Simulation summary

gamma-indium(II) selenide, +3% shear strain between [1-100] and [0001] by r2SCAN → theoretical band-gap energy 0.88 eV; vs expt.: unstrained InSe (rhombohedral, R3m): band gap = 1.32 eV (indirect)
thallium(I) orthovanadate (Imm2), -1.5% uniaxial strain along [100] by evGW@r2SCAN (remark: doubtful: the step to a band edge, which was taken from another method's bands, may not hold here) → theoretical band-gap energy 3.89 eV
ordered Ga₀.₆Al₀.₄As₀.₆P₀.₄ (Cm), +2.25% shear strain between [001] and [010] by HSE06 → theoretical band-gap energy 1.98 eV
Si₂ClF₅ (I4mm) by evGW0@PBEsol → theoretical band-gap energy 7.66 eV
RbCa2Cl5 (Immm), at 1.5 GPa by ωB97X → theoretical band-gap energy 11.27 eV
TiNa₂K₂Te₄ (C222), +2% biaxial strain in the (100) plane, other dimensions held by LDA → theoretical band-gap energy 1.27 eV
Zn₂Ru₄TiGe (P4/mmm) by r2SCAN-L → theoretical band-gap energy 0.00 eV
GeSi₂ (I4₁/amd) by HSE06 → theoretical band-gap energy 1.07 eV
HP-bismuth trioxide, -0.8% biaxial strain in the (0001) plane by GW (G₀W₀@r2SCAN) → theoretical band-gap energy 2.44 eV; vs expt.: unstrained Bi2O3 (α, monoclinic, P21/c): band gap = 2.8 eV
MoCuAl2 (P4/mmm) by HISS → theoretical band-gap energy 0.00 eV
Al₄PtNi₃ (Pmmm), on the lattice of Ru3PtAl4 by HSE12s → theoretical band-gap energy 0.00 eV
Y2InGaSe (Cm) by HSE06 → theoretical band-gap energy 0.00 eV